| Compound | Space group | Case | Method | Remark | Substitutional energy [eV] |
|---|---|---|---|---|---|
| LuMn4Al8 | C2/m | Ni_Al defect (14-fold site), substituted fraction x = 1/16 | PET-OMat-S (machine-learned potential) | - | 0.4 |
| Ba2Pt3PdGa4 | C222 | Li_Ga defect (site 2 of 3), substituted fraction x = 1/12 | PBEsol | - | 0.4 |
| Sr5Bi3 | P63/mcm | Pb_Bi defect, substituted fraction x = 1/12 | PET-MAD-S 1.6 (machine-learned potential) | - | 0.7 |
| Ba2Pt3AuGa4 | P-4m2 | Al_Pt defect (4-fold site), substituted fraction x = 1/12 | HSE06 | doubtful | 1.0 |
| Ga7N3P4 | Cm | Pb_Ga defect (site 4 of 7), substituted fraction x = 1/21 | PBEsol | - | 2.9 |
| CdHgZn2Te4 | Cm | Al_Hg defect, substituted fraction x = 1/4 | r2SCAN+SOC | doubtful: it includes the strain energy of another functional's geometry | 0.4 |
| Ir5Sn7 | I4mm | Bi_Sn defect (site 1 of 3), substituted fraction x = 1/21 | HSE06 | - | 0.6 |
| YNi2Zn3 | P6/mmm | Sr_Y defect, substituted fraction x = 1/6 | PBEsol | - | 1.2 |
| Ca3Ni3Ga8 | P-1 | Si_Ga defect (7-fold site), substituted fraction x = 1/16 | PBEsol | - | 0.0 |
| Sr2AuGe3 | Fmmm | Ga_Ge defect (site 2 of 2), substituted fraction x = 1/12 | PET-OMat-S (machine-learned potential) | - | -0.1 |
| ScFeC2 | P4/nmm | Ni_Fe defect, substituted fraction x = 1/8 | GAM | doubtful: it includes the strain energy of another functional's geometry | -0.5 |
| ZnAl2SnN4 | Pm | Bi_Sn defect, substituted fraction x = 1/4 | MACE-MPA-0 (machine-learned potential) | - | 2.2 |